{"formula": "La3Te2S", "sg": "P-3m1", "case": "at 6 GPa", "xc": "r2SCAN+SOC", "volume [Å³/atom]": 28.8}
{"formula": "MgZn3S2Te2", "sg": "C2", "case": "-0.8% uniaxial strain along [100]", "xc": "r2SCAN", "volume [Å³/atom]": 24.6}